Simulation summary

Calculations on a (110)-oriented surface of LaCuO$_3$ (Pbcm, no. 57) (7.6 Å slab) with HISS yield a calculated E$_{gap}$ of 2.71 eV. Calculations on a (11$\bar{2}$0)-oriented surface of ordered Zr$_{0.5}$Ti$_{0.5}$C (R$\bar{3}$m, no. 166) (4.8 Å slab) with DFT (PBEsol) yield a calculated E$_{gap}$ of 0.00 eV. With HISS, we obtain for a (101)-oriented surface of Ti$_6$CSb$_2$ (Fm$\bar{3}$m, no. 225) (9.6 Å slab) a calculated E$_{gap}$ of 0.00 eV. With vdW-DF3-opt2, we obtain for a sheet of TiMoSe$_4$ (Cm, no. 8) (3 monolayers) a calculated E$_{gap}$ of 0.00 eV. With mBJ, we obtain for NaLaSn$_2$O$_6$ (P4/mmm, no. 123) a calculated E$_{gap}$ of 3.11 eV. Calculations on TaNb$_5$Ru$_6$ (Immm, no. 71) with hybrid DFT (HSE06) yield a calculated E$_{gap}$ of 0.00 eV. With HSE06+D3, we obtain for Bi5AsSb2Se4Te8 (Pm) a calculated E$_{gap}$ of 0.78 eV. With HISS, we obtain for CsMnBiCl$_6$ (P312, no. 149) a calculated E$_{gap}$ of 5.32 eV. Calculations on a (010)-oriented surface of MgY$_3$Ir$_3$Zn$_2$ (Amm2, no. 38) (6.1 Å slab) with HSE12s yield a calculated E$_{gap}$ of 0.00 eV. With hybrid DFT (HSE06), we obtain for a (110) film of AuZn$_2$Ga (about 7 Å thick, with silver in place of the outermost gold) a calculated E$_{gap}$ of 0.00 eV. With DFT (PBEsol), we obtain for Ti$_4$CO$_3$ (Pm$\bar{3}$m, no. 221) a calculated E$_{gap}$ of 0.00 eV. With rev-vdW-DF2, we obtain for Tl$_2$SnF$_2$BrCl$_3$ (C2, no. 5) a calculated E$_{gap}$ of 2.41 eV.